ωB97X-D3(BJ) run on gas-phase ligand exchange CuCl + SiH3N(CH3)2 → Cu(N(CH3)2) + SiH3Cl finished: r(Cu–N) for the bond formed in the first product = 1.83 angstrom, Mayer bond order (MBO) of the newly formed Cu–N bond in the first product = 0.94, Hirshfeld partial charge on the Cu atom of the first product = 0.36 e, r(Si–Cl) for the bond formed in the second product = 2.05 angstrom, Mayer bond order between the newly bonded Si and Cl atoms in the second product = 1.13, partial atomic charge of silicon in the second product (Hirshfeld method) = 0.34 e
ωB97X-D3(BJ) run on gas-phase protolysis Cu(Me-amd) + N2H4 → Cu(NH2NH) + HMe-amd, HMe-amd: N,N'-dimethylacetamidine, Me-amd: N,N'-dimethylacetamidinate finished: d(Cu-N) for the reacting bond of reactant 1 = 2.03 angstrom, Mayer bond order of the first reactant's reacting copper–nitrogen bond = 0.94, Hirshfeld charge of Cu in the first reactant = 0.38 e, d(H–N) of the reacting bond in the second reactant = 1.02 angstrom, BO_Mayer(H–N) of the reacting bond in reactant 2 = 0.99
ωB97X-D3(BJ) run on gaseous Cu(N2), name: (dinitrogen)copper finished: central atom–ligand distance d(Cu–N) = 3.325 angstrom
ωB97X-D3(BJ) run on gas-phase ligand exchange Cu(Me-amd) + BH3 → CuH + BH2N(C(CH3)(NCH3))(CH3), Me-amd: N,N'-dimethylacetamidinate finished: d(Cu-N) for the reacting bond of reactant 1 = 2.03 angstrom, Mayer bond order of the first reactant's reacting copper–nitrogen bond = 0.94, Hirshfeld charge of Cu in the first reactant = 0.38 e, d(B–H) of the reacting bond in the second reactant = 1.20 angstrom, BO_Mayer(B–H) of the reacting bond in reactant 2 = 0.98, Hirshfeld partial charge on the B atom of the second reactant = 0.18 e
ωB97X-D3(BJ) run on gaseous Cu(NEtMe)⁻, doublet, anion of: (ethylmethylamido)copper finished: Cu-N internuclear distance = 1.916 angstrom
ωB97X-D3(BJ) run on transition state of the gas-phase ligand exchange Cu(Me-amd) + AlCl3 → CuCl + Al(Me-amd)Cl2, singlet path, step 2 of 2; Me-amd: N,N'-dimethylacetamidinate finished: copper–nitrogen distance for the bond that the reaction cleaves = 2.07 angstrom, Mayer bond index of the Cu-N bond that the reaction cleaves = 0.36, aluminum–chlorine distance for the bond that the reaction cleaves = 2.26 angstrom, Mayer bond index of the Al-Cl bond that the reaction cleaves = 0.76, Cu–Cl distance (bond formed in the reaction) = 2.33 angstrom, Cu-Cl MBO (bond formed on reaction) = 0.46
ωB97X-D3(BJ) run on gaseous Cu(NMe2), name: (dimethylamido)copper finished: Cu-N internuclear distance = 1.829 angstrom